Calculated properties

β-Si3N4(0001) covered with NH2 (6.0 nm⁻²) and NH (6.0 nm⁻²), band of the symmetric N-H stretch of weakly hydrogen-bonded NH2 bonded to Si (2 modes per cell) at the reacting site after the step N-H* + Si(nPr)Cl3 → N-Si(nPr)Cl2* + HCl, 1.5 nm² cell | r2SCAN+rVV10 (remark: such values missed their lab check in r2SCAN+rVV10; the product may have lower forms; rough for a hydrogen-bonded group) | anharmonicity-corrected wavenumber (Morse model) 3344 cm-1